According to hybrid DFT (HSE06), magnesium zirconium trioxide (R3c) has a calculated energy band gap of 6.46 eV.
According to r2SCAN+rVV10, ZrNb2SbTe6 (I4/mmm) has a mean atomic volume of 24.8 Å3/atom.
According to DFT (r2SCAN), the (0001) surface plane of Pb5Pd3Na (P6/mmm) has a specific surface energy of 0.22 J m⁻².
At the DFT (r2SCAN) level, HgAg2SiTe4 (I-4) shows a calculated density of 6.26 g/cm^3, an E_hull (compound itself excluded from the hull) of -4 meV per atom and an energy of cohesion of 2.63 eV/atom.
At the DFT (r2SCAN) level, K3BaMn6Ga2As8 (P-3m1) shows a shear modulus of 27 GPa and an elastic modulus (E) of 66 GPa.
At the DFT (r2SCAN) level, Ta6Rb8O19 (I4/m) shows a mean atomic volume of 19.4 Å3/atom.
At the r2SCAN+rVV10 level, tantalum(IV) oxide (C2/m) shows a formation energy of -2.81 eV/atom.
At the DFT (r2SCAN) level, Ba3TaNb5Si4O26 (Cm) shows a net magnetization of 0.00 μB per atom.